Simulation summary

bare rutile GeO$_{2}$(110), ordered monolayer of the carboxylic acid C13H26O2 (R-COOH → RCOO* + H*, R = dodecyl, H* on a surface anion), 3.74 molecules per nm², 2 per cell | optB88-vdW on rev-vdW-DF2 geometries (remark: not checked against measurements; sensitive to the slab's thickness) | per-molecule reaction energy ΔE$_{r}$ (from the uncoated surface and gaseous reactant, ΔE$_{r}$ < 0 favorable) -3.38 eV
unmodified gold (111), ordered monolayer of the carboxylic acid C13H10O2 (R-COOH → RCOO* + ½ H2, R = biphenyl-4-yl), 3.92 molecules per nm², 2 per cell | rev-vdW-DF2 (remark: not checked against measurements; without the herringbone reconstruction) | per-molecule reaction energy ΔE$_{r}$ (from the uncoated surface and gaseous reactant, ΔE$_{r}$ < 0 favorable) -0.30 eV | ΔE$_{rxn}$ per unit area (vs uncoated surface + gas, negative if exothermic) -1.2 eV/nm² | work function of the bare surface 5.50 eV
unmodified nickel (111), ordered monolayer of the amine C10H6F17N (R-NH2 → RNH2*, R = 1H,1H,2H,2H-perfluorodecyl), 3.21 molecules per nm², 1 per cell | r2SCAN+rVV10 on rev-vdW-DF2 geometries (remark: not checked against measurements) | per-molecule reaction energy ΔE$_{r}$ (from the uncoated surface and gaseous reactant, ΔE$_{r}$ < 0 favorable) -2.02 eV | work function of the bare surface 5.02 eV
bare rutile TiO$_{2}$(110), ordered monolayer of the sulfonic acid C12H26O3S (R-SO3H → RSO3* + H*, R = dodecyl, H* on a surface anion), 3.49 molecules per nm², 2 per cell | r2SCAN+rVV10 on rev-vdW-DF2 geometries (remark: not checked against measurements; sensitive to the slab's thickness) | per-molecule reaction energy ΔE$_{r}$ (from the uncoated surface and gaseous reactant, ΔE$_{r}$ < 0 favorable) -3.11 eV
bare GaN(10-10), ordered monolayer of the carboxylic acid C11H5F17O2 (R-COOH → RCOO* + H*, R = 1H,1H,2H,2H-perfluorodecyl, H* on a surface anion), 2.43 molecules per nm², 2 per cell | BEEF-vdW on rev-vdW-DF2 geometries (remark: not checked against measurements) | per-molecule reaction energy ΔE$_{r}$ (from the uncoated surface and gaseous reactant, ΔE$_{r}$ < 0 favorable) -4.03 eV
bare Ta(110), ordered monolayer of the carboxylic acid C13H10O2 (R-COOH → RCOO* + ½ H2, R = biphenyl-4-yl), 4.35 molecules per nm², 2 per cell | BEEF-vdW on rev-vdW-DF2 geometries (remark: not checked against measurements; a carboxylate has bent over, and binds through its carbon too) | per-molecule reaction energy ΔE$_{r}$ (from the uncoated surface and gaseous reactant, ΔE$_{r}$ < 0 favorable) -3.23 eV
4H-SiC(0001), with one OH on each top Si atom, ordered monolayer of the silanetriol C6H3F5O3Si (O-H* + R-Si(OH)3 → O-Si(OH)2R* + H2O, R = pentafluorophenyl), 4.07 molecules per nm², 2 per cell | rev-vdW-DF2 (remark: not checked against measurements; on the hexagonally stacked one of this polytype's two terraces; the silanes aren't cross-linked) | per-molecule reaction energy ΔE$_{r}$ (from the uncoated surface and gaseous reactant, ΔE$_{r}$ < 0 favorable) 0.07 eV | ΔE$_{rxn}$ per unit area (vs uncoated surface + gas, negative if exothermic) 0.3 eV/nm²
uncoated NiAl(110) substrate, ordered monolayer of the carboxylic acid C7H6O2 (R-COOH → RCOO* + ½ H2, R = phenyl), 4.33 molecules per nm², 2 per cell | optB88-vdW on rev-vdW-DF2 geometries (remark: not checked against measurements) | per-molecule reaction energy ΔE$_{r}$ (from the uncoated surface and gaseous reactant, ΔE$_{r}$ < 0 favorable) -2.17 eV
unmodified aluminum (111), ordered monolayer of the phosphonic acid C18H39O3P (R-PO(OH)2 → RPO3H* + ½ H2, R = octadecyl), 4.15 molecules per nm², 2 per cell | r2SCAN+rVV10 on rev-vdW-DF2 geometries (remark: not checked against measurements; a thicker slab binds a little more weakly) | per-molecule reaction energy ΔE$_{r}$ (from the uncoated surface and gaseous reactant, ΔE$_{r}$ < 0 favorable) -3.89 eV
uncoated θ-TaN(0001) whose outermost layer is Ta, ordered monolayer of the amine C6H7N (R-NH2 → RNH2*, R = phenyl), 3.36 molecules per nm², 1 per cell | optB88-vdW on rev-vdW-DF2 geometries (remark: not checked against measurements; the uncoated surface has a lower, rebuilt form; a ring has leant over, and binds through its carbons) | per-molecule reaction energy ΔE$_{r}$ (from the uncoated surface and gaseous reactant, ΔE$_{r}$ < 0 favorable) -2.78 eV
unmodified silver (111), ordered monolayer of the thiol C6HF5S (R-SH → RS* + ½ H2, R = pentafluorophenyl), 3.97 molecules per nm², 2 per cell | BEEF-vdW on rev-vdW-DF2 geometries (remark: not checked against measurements; without the metal adatoms that real thiolates bind) | per-molecule reaction energy ΔE$_{r}$ (from the uncoated surface and gaseous reactant, ΔE$_{r}$ < 0 favorable) -0.60 eV
clean monoclinic WO$_{3}$(001), ordered monolayer of the carboxylic acid C12H25NO2 (R-COOH → RCOO* + H*, R = 11-aminoundecyl, H* on a surface anion), 3.69 molecules per nm², 2 per cell | r2SCAN+rVV10 on rev-vdW-DF2 geometries (remark: not checked against measurements; protons moved, so the layer isn't quite the equation's product) | per-molecule reaction energy ΔE$_{r}$ (from the uncoated surface and gaseous reactant, ΔE$_{r}$ < 0 favorable) -2.32 eV
bare Rh(111), ordered monolayer of the phosphonic acid C10H6F17O3P (R-PO(OH)2 → RPO3* + H2, R = 1H,1H,2H,2H-perfluorodecyl), 2.3 molecules per nm², 1 per cell | r2SCAN+rVV10 on rev-vdW-DF2 geometries (remark: not checked against measurements) | per-molecule reaction energy ΔE$_{r}$ (from the uncoated surface and gaseous reactant, ΔE$_{r}$ < 0 favorable) -1.76 eV | work function of the bare surface 5.24 eV
bare tetragonal SrTiO3(001), TiO2-ended, ordered monolayer of the phosphonic acid C18H39O3P (R-PO(OH)2 → RPO3H* + H*, R = octadecyl, H* on a surface anion), 2.2 molecules per nm², 2 per cell | optB88-vdW on rev-vdW-DF2 geometries (remark: not checked against measurements) | per-molecule reaction energy ΔE$_{r}$ (from the uncoated surface and gaseous reactant, ΔE$_{r}$ < 0 favorable) -4.99 eV
unmodified ruthenium (0001), ordered monolayer of the sulfonic acid C6H6O3S (R-SO3H → RSO3* + ½ H2, R = phenyl), 3.97 molecules per nm², 2 per cell | BEEF-vdW on rev-vdW-DF2 geometries (remark: not checked against measurements) | per-molecule reaction energy ΔE$_{r}$ (from the uncoated surface and gaseous reactant, ΔE$_{r}$ < 0 favorable) -1.69 eV | work function of the bare surface 5.24 eV